According to r²SCAN+U and HSE06, CoSr₂SbO₆ (C2/m) has a strongest infrared line of 254 cm-1, a strongest infrared line's intensity of 1959 km/mol, a total infrared intensity of 9968 km/mol and a highest polar longitudinal frequency of 778 cm-1.
At the r²SCAN+U and HSE06 level, CoBaTeO₅ (C2/c) shows a strongest infrared line of 430 cm-1, a strongest infrared line's intensity of 896 km/mol, a total infrared intensity of 5604 km/mol and a highest polar longitudinal frequency of 772 cm-1.
According to r²SCAN and HSE06, Cu2MnTiS4 (I-42m) has a strongest infrared line of 400 cm-1, a strongest infrared line's intensity of 1454 km/mol, a total infrared intensity of 3041 km/mol and a highest polar longitudinal frequency of 447 cm-1.
At the r2SCAN meta-GGA level, Bi14MoO24 (P1) shows a strongest infrared line of 202 cm-1, a strongest infrared line's intensity of 2453 km/mol, a total infrared intensity of 35683 km/mol and a highest polar longitudinal frequency of 899 cm-1.
According to r²SCAN+U and HSE06, perovskite yttrium orthoferrite has a strongest infrared line of 318 cm-1, a strongest infrared line's intensity of 906 km/mol, a total infrared intensity of 5148 km/mol and a highest polar longitudinal frequency of 673 cm-1.
At the r²SCAN and HSE06 level, π-gadolinium borate (C2/c) shows a strongest infrared line of 990 cm-1, a strongest infrared line's intensity of 1381 km/mol, a total infrared intensity of 4732 km/mol and a highest polar longitudinal frequency of 1186 cm-1.
According to r²SCAN+rVV10 and r²SCAN, potassium arsenide (P6₃/mmc) has a strongest infrared line of 89 cm-1, a strongest infrared line's intensity of 180 km/mol, a total infrared intensity of 432 km/mol and a highest polar longitudinal frequency of 159 cm-1.
According to r²SCAN+rVV10 and r²SCAN, Mg₂Sr₂Sb₃ (C2/m) has a strongest infrared line of 219 cm-1, a strongest infrared line's intensity of 323 km/mol, a total infrared intensity of 1648 km/mol and a highest polar longitudinal frequency of 270 cm-1.
According to r2SCAN meta-GGA, Zn₅SeS₄ (P3m1) has a strongest infrared line of 267 cm-1, a strongest infrared line's intensity of 1026 km/mol, a total infrared intensity of 2495 km/mol and a highest polar longitudinal frequency of 340 cm-1.
At the r²SCAN+U and HSE06 level, Cr₄Bi₃YO₁₂ (Pm) shows a strongest infrared line of 425 cm-1, a strongest infrared line's intensity of 1716 km/mol, a total infrared intensity of 21734 km/mol and a highest polar longitudinal frequency of 681 cm-1.
At the PBEsol+U level, Yb2O2S (P-3m1) shows a strongest infrared line of 387 cm-1, a strongest infrared line's intensity of 1708 km/mol, a total infrared intensity of 3491 km/mol and a highest polar longitudinal frequency of 533 cm-1.
At the r²SCAN and HSE06 level, Gd3WO6(BO3) (P63) shows a strongest infrared line of 1328 cm-1, a strongest infrared line's intensity of 2435 km/mol, a total infrared intensity of 13358 km/mol and a highest polar longitudinal frequency of 1367 cm-1.
At the r2SCAN meta-GGA level, NbRhO₄ (I4₁md) shows a strongest infrared line of 425 cm-1, a strongest infrared line's intensity of 1225 km/mol, a total infrared intensity of 7360 km/mol and a highest polar longitudinal frequency of 813 cm-1.
At the r²SCAN+rVV10 and r²SCAN level, vacancy-ordered double perovskite cesium hexabromostannate (Fm3̄m) shows a strongest infrared line of 211 cm-1, a strongest infrared line's intensity of 472 km/mol, a total infrared intensity of 643 km/mol and a highest polar longitudinal frequency of 229 cm-1.
According to r²SCAN+U and HSE06, CuNiV4O12 (C2) has a strongest infrared line of 667 cm-1, a strongest infrared line's intensity of 8965 km/mol, a total infrared intensity of 20996 km/mol and a highest polar longitudinal frequency of 1041 cm-1.
According to r²SCAN+U and HSE06, Cu2NiF6 (C2/m) has a strongest infrared line of 464 cm-1, a strongest infrared line's intensity of 454 km/mol, a total infrared intensity of 1892 km/mol and a highest polar longitudinal frequency of 591 cm-1.
According to r2SCAN meta-GGA, aluminum oxyfluoride (Pnma) has a strongest infrared line of 796 cm-1, a strongest infrared line's intensity of 233 km/mol, a total infrared intensity of 1655 km/mol and a highest polar longitudinal frequency of 944 cm-1.
According to r2SCAN meta-GGA, Mg3ZnO4 (Cm) has a strongest infrared line of 445 cm-1, a strongest infrared line's intensity of 828 km/mol, a total infrared intensity of 4055 km/mol and a highest polar longitudinal frequency of 702 cm-1.
At the r2SCAN meta-GGA level, Er3CuGeS7 (P63) shows a strongest infrared line of 239 cm-1, a strongest infrared line's intensity of 1542 km/mol, a total infrared intensity of 4330 km/mol and a highest polar longitudinal frequency of 433 cm-1.
According to r²SCAN+U and HSE06, SrAg2MnV2O8 (C2/c) has a strongest infrared line of 760 cm-1, a strongest infrared line's intensity of 2186 km/mol, a total infrared intensity of 10205 km/mol and a highest polar longitudinal frequency of 923 cm-1.
According to r2SCAN meta-GGA, Tb2O3 (Ia-3) has a strongest infrared line of 276 cm-1, a strongest infrared line's intensity of 1705 km/mol, a total infrared intensity of 3960 km/mol and a highest polar longitudinal frequency of 601 cm-1.
At the r2SCAN meta-GGA level, Ca₂Si₅N₈ (Cc) shows a strongest infrared line of 916 cm-1, a strongest infrared line's intensity of 2569 km/mol, a total infrared intensity of 17906 km/mol and a highest polar longitudinal frequency of 1135 cm-1.
At the r2SCAN meta-GGA level, strontium magnesium fluoride (Cmc2₁) shows a strongest infrared line of 290 cm-1, a strongest infrared line's intensity of 230 km/mol, a total infrared intensity of 1426 km/mol and a highest polar longitudinal frequency of 575 cm-1.
At the r2SCAN meta-GGA level, AlGaF₆ (R3̄) shows a strongest infrared line of 617 cm-1, a strongest infrared line's intensity of 941 km/mol, a total infrared intensity of 2588 km/mol and a highest polar longitudinal frequency of 750 cm-1.